Computed values

| Compound | Symmetry | Theory | Largest lasting magnetic moment of any d shell in the paramagnetic regime [Bohr magnetons] | Largest instantaneous d-shell magnetic moment [Bohr magnetons] | Quasiparticle mass enhancement 1/Z |
|---|---|---|---|---|---|
| NbAu4 | I4/m | PBEsol+DMFT | 0.467 | 1.844 | 1.238 |
| Ti2ReSSe5 | Cm | PBEsol+DMFT | 0.177 | 1.536 | 1.087 |